Q: What does r2SCAN+rVV10//rev-vdW-DF2 give for N2 adsorbed on Rh(111) precovered with 2.5 Me-amd per nm² (1.57 nm² cell, Me-amd: N,N'-dimethylacetamidinate) (remark: the same calculation in rev-vdW-DF2 missed its lab check on clean surfaces; the slab's lower magnetic state isn't used)?
A: The E_ads (negative if bound) is -0.81 eV.

Q: What does r2SCAN+rVV10//rev-vdW-DF2 give for Ir(acac)3 adsorbed on Ir(111) precovered with 3.7 CO per nm² (1.61 nm² cell, acac: acetylacetonate) (remark: the same calculation in rev-vdW-DF2 missed its lab check on clean surfaces)?
A: The E_ads (negative if bound) is -2.47 eV and the shift in adsorption energy vs. the clean surface (positive if weaker) is 0.59 eV.

Task: estimate the rev-vdW-DF2 result for Ru(C6H6)(chd) adsorbed on Al/Ru-terminated RuAl(110) (chd: 1,3-cyclohexadiene) (remark: this method missed its lab check).
Answer: E_ads (negative if bound) -1.12 eV and formation energy with Ru(s), CH4(g) and H2(g) as reference states 12.64 eV

Q: What does r2SCAN+rVV10 give for Ru(EtCp)2 adsorbed on bare NiSi(010), in the setting Pnma, whose b is the shortest axis (coverage 0.44 per nm², intact) (remark: not checked against measurements; partly dissociated, with a bond stretched by over 18%; the thin slab distorts; the surface is metastable, as it has a lower form)?
A: The adsorption energy E_ads (negative = exothermic) is -2.68 eV.

Task: estimate the optB88-vdW//rev-vdW-DF2 result for MoBr4 adsorbed on Mo(110) precovered with 3.6 C2H5 per nm² (1.12 nm² cell) (remark: the same calculation in rev-vdW-DF2 missed its lab check on clean surfaces; an adsorbed state may be short-lived).
Answer: E_ads (negative if bound) -4.86 eV